compound, space group, system, functional, calculated band gap [eV]
TiAgZnCd, P4mm, on the lattice of TiAgZnIn, HSE, 0.00
TaW2B6, R-3m, -, N12, 0.00
BaSrMgB2S6, Cm, -, WC, 1.43
Li4HgP2, R-3m, -, evGW0@r2SCAN, 1.41
Zr6AlC, R-3, on the lattice of Zr6AlO, r²SCAN, 0.00
MgBeSn2P2As2, P1, +3% biaxial strain in the (001) plane, PBEsol+D3(BJ), 0.58
TaRe, Pm-3m, on the lattice of TaMn, LDA, 0.00
LaNiZnAl, R3m, -, GGA-PBEsol, 0.00
VNi2Si2, I4/mmm, -, HSEsol, 0.00
Li3NbO4, C2/m, -, HISS, 4.87
CsLi2Cl2I, P21/m, -, DD-RSH-CAM, 7.77
ZrRuAl2, F-43m, -, HSE, 0.64